At the r2SCAN+rVV10 level, C11H11BF2O3S (P-1) shows a bulk modulus K of 13 GPa.
According to r2SCAN+rVV10, K2Se6Sm2U (C2/m) (remark: 4f levels left out) has an E_hull of 15 meV per atom, a ρ of 5.15 g/cm³, a total mag. moment w/o 4f contribution of 0.00 μB per formula unit and an E_form (SOC) of -1.877 eV per atom.
According to r2SCAN meta-GGA, YbMo2Al4 (I4/mmm) has a real part of the dielectric function at 633 nm of 3.3 and a dielectric loss factor ε″ at 633 nm wavelength of 18.
At the r2SCAN meta-GGA level, AgCu5Sc6 (Cmmm) shows a bulk modulus K of 95 GPa.
According to r2SCAN meta-GGA, Ca3Li4N6Sn2 (C2/m) has a calculated minimum vertical gap between the valence and conduction bands of 1.82 eV and a calculated band gap with SOC of 1.82 eV.
According to r2SCAN meta-GGA, HfPd2Sn (Pmmn) has a real part of the dielectric function at 633 nm of 4.4 and a dielectric loss factor ε″ at 633 nm wavelength of 20.
At the r2SCAN meta-GGA level, CuRh4Zn3 (I4/mmm) shows a real part of the dielectric function at 633 nm of -2.5 and a dielectric loss factor ε″ at 633 nm wavelength of 11.
At the r2SCAN+U level, Bi2FeTiO6 (C2/c) shows a Weiss constant θ of -9.8 K.
According to r2SCAN+U, C6Cr3Li4O18 (P-1) has a dNN(C–O) of 1.26 angstrom, a dNN(Li–O) of 1.89 angstrom and a dNN(Cr–O) of 1.94 angstrom.
At the r2SCAN+U level, Cr2O6VZn (P1) shows an electron DOS effective mass of 6.1 m₀, an effective conduction band density of states (300 K) of 3.7e+20 cm^-3, a separation between the lowest conduction band and the next one of the same spin of 0.14 eV, an energy distance to the bottom of the conduction band of opposite spin of 0.72 eV, a hole effective mass of 5.5 m₀ and an effective hole mass for density of states calculations of 7.1 m₀.
According to r2SCAN meta-GGA, Fe2Ga9La (P6/mmm) has a mean atomic volume of 17.2 Å³/atom.
At the r2SCAN meta-GGA level, CoLa2SrY (P4/mmm) shows a mean Bader atomic volume of strontium of 28.0 Å3, a mean Bader atomic volume of lanthanum of 36.6 Å3, a mean Bader atomic volume of yttrium of 36.7 Å3 and a mean Bader atomic volume of cobalt of 33.2 Å3.